formula  system  method  remark  migration barrier of the interstitial F (along [-101]) [eV]  migration barrier of the interstitial F (along [1-21]) [eV]
migration of fluorine in the plane of the coincidence interface between Rh(111) and the N-terminated (111) face of TiN  coincidence-site match of 16:13 surface cells, θ = 13.9°, TiN strain -0.4%, -0.4%  DFT-PBEsol  the same calculation in r2SCAN missed its lab check; an idealized interface; metastable, as the host can rebuild around the defect; some host atoms leave their sites in the lowest form  1.29  1.29